[B3LYP-D4/C-PCM] first intermediate in the aqueous cleavage of the Si-O bond of SiF3-OSi(NH2)3 (a cluster model of silicon oxynitride) by water, 3 further explicit waters, in pure water, associative path; at this point: adduct: distance between the central Si and the leaving O = 1.624 Å
[B3LYP-D4/C-PCM] intermediate in the aqueous cleavage of the Si-O bond of Si(NHSiH3)2(OH)-OSiH3 (a cluster model of silicon oxynitride) by F⁻, 3 further explicit waters, etchant at 1 mol/L, associative path; at this point: adduct: distance between the central Si and the leaving O = 1.755 Å, Si-F bond length (entering group) = 1.786 Å, ∠(new bond, bond to LG) = 179 °
[B3LYP-D4/C-PCM] fourth transition state in the aqueous cleavage of the Si-O bond of Si(NH2)(OH)2-OSiH3 (a cluster model of silicon oxynitride) by HF, 3 further explicit waters, etchant at 1 mol/L, associative path; at this point: Si-O breaks: distance between the central Si and the leaving O = 2.259 Å, magnitude of the unstable-mode frequency = 78 cm^-1
[ωB97X-D3(BJ)] gaseous Si(O)HMe, name: hydrido(methyl)oxosilicon: d(Si–O) = 1.517 Å, central atom–ligand distance d(Si–H) = 1.485 Å, d(Si–C) = 1.849 Å, C–Si–H valence angle = 111 °, C–Si–O valence angle = 126 °, H–Si–O valence angle = 122 °
[B3LYP-D4/C-PCM] the third transition state in the aqueous cleavage of the Si-O bond of SiF3-OSiH3 (a cluster model of SiO2) by HF2⁻, 3 further explicit waters, etchant at 1 mol/L, associative path; at this point: H transfer: distance between the central Si and the leaving O = 1.844 Å, magnitude of the unstable-mode frequency = 525 cm^-1
[ωB97X-D3(BJ)] reactant complex of the gas-phase reaction Si(CH3)3(NHSi(CH3)3) + HOSiH2OSiH2OH → Si(CH3)3(OSiH2OSiH2OH) + Si(CH3)3(NH2), singlet; path: proton relay through the neighboring OH; second reactant: a molecular model of a pair of neighbouring silanols; surface modeled: silica: r(Si–O) for the bond made in the reaction = 3.99 Å, Mayer bond order (MBO) of the Si–O bond created during the reaction = 0.00, r(H–N) for the bond made in the reaction = 1.86 Å, Mayer bond order (MBO) of the H–N bond created during the reaction = 0.11, r(H–O) for the bond made in the reaction = 2.71 Å, Mayer bond order (MBO) of the H–O bond created during the reaction = 0.00
[B3LYP-D4/C-PCM] first intermediate in the aqueous cleavage of the Si-O bond of Si(OH)3-OSi(OH)3 (a cluster model of SiO2) by HF with H3PO4, 3 further explicit waters, etchant at 1 mol/L, its parts already together, associative path; at this point: adduct: distance between the central Si and the leaving O = 1.662 Å, Si-F bond length (entering group) = 1.754 Å, ∠(new bond, bond to LG) = 91 °
[B3LYP-D4/C-PCM] third transition state of the Si-O bond rupture mechanism in the wet etching of SiO2 by aqueous NH2O⁻ (cluster model Si(OSiH3)F2-OSiH3), 3 further explicit waters, etchant at 1 mol/L, associative path; at this point: Si-O breaks: distance between the central Si and the leaving O = 2.719 Å, magnitude of the unstable-mode frequency = 109 cm^-1
[B3LYP-D4/C-PCM] transition state in the aqueous cleavage of the Si-O bond of Si(CH3)3-OH (a cluster model of a low-k organosilicate) by H3PO4, 3 further explicit waters, etchant at 1 mol/L, direct path with no adduct; at this point: Si-O forms and Si-O breaks (remark: a structure keeps a stray imaginary mode): distance between the central Si and the leaving O = 1.863 Å, magnitude of the unstable-mode frequency = 73 cm^-1, d(Si–O) of the forming bond = 2.371 Å, angle between the incoming and leaving groups at the reaction center = 176 °
[ωB97X-D3(BJ)] reactant complex of the gas-phase reaction Al(CH3CH(CH3)O)(CH3)2 + Si(OCH3)(OSiH3)3 → Al(CH3O)(CH3)2 + Si(OSiH3)3(OCH(CH3)2), singlet; second reactant: a molecular model of a methoxy group; surface modeled: silica: r(Si–O) for the bond made in the reaction = 2.97 Å, Mayer bond order (MBO) of the Si–O bond created during the reaction = 0.00
[B3LYP-D4/C-PCM] second transition state in the aqueous cleavage of the Si-O bond of Si(OSiH3)(OH)F-OSiH3 (a cluster model of SiO2) by acid hydrolysis with H3O⁺, 3 further explicit waters, etchant at 1 mol/L, associative path; at this point: 2 H transfers: distance between the central Si and the leaving O = 1.762 Å, magnitude of the unstable-mode frequency = 97 cm^-1
[ωB97X-D3(BJ)] gaseous Si(O)MeCl, name: chloro(methyl)oxosilicon: d(Si–O) = 1.511 Å, d(Si–C) = 1.843 Å, d(Si–Cl) = 2.027 Å, C–Si–Cl valence angle = 109 °, C–Si–O valence angle = 128 °, Cl–Si–O valence angle = 123 °
[B3LYP-D4/C-PCM] Si(OSiH3)2Cl–OSiH3 in aqueous solution, reactant, before attack at the bond written as a dash: distance between the central Si and the leaving O = 1.606 Å
[B3LYP-D4/C-PCM] the second intermediate in the aqueous cleavage of the Si-O bond of SiF3-OSiH3 (a cluster model of SiO2) by water (helped by F⁻), 3 further explicit waters, etchant at 1 mol/L, associative path; at this point: adduct: distance between the central Si and the leaving O = 1.739 Å
[ωB97X-D3(BJ)] gas-phase reaction Si(CH3)3(OCH3) + Si(OCH3)(OSiH3)3 → Si(CH3)3(OSi(OSiH3)3) + CH3OCH3, second reactant: a molecular model of a methoxy group; surface modeled: silica: Si-O distance (new bond, first product) = 1.66 Å, Mayer's bond order for the new silicon-oxygen bond in the first-listed product = 1.03, Hirshfeld atomic charge of the silicon at the reaction centre in the first product = 0.46 e, newly formed C–O bond distance in product 2 = 1.41 Å, Mayer bond order between the newly bonded C and O atoms in the second product = 0.94, q_Hirshfeld(C) at the reaction site in the second product = -0.04 e
[B3LYP-D4/C-PCM] third transition state in the aqueous cleavage of the Si-O bond of Si(OH)3-OSi(OH)3 (a cluster model of SiO2) by water, 2 further explicit waters, in pure water, associative path; at this point: Si-O breaks and H transfer: distance between the central Si and the leaving O = 1.872 Å, magnitude of the unstable-mode frequency = 364 cm^-1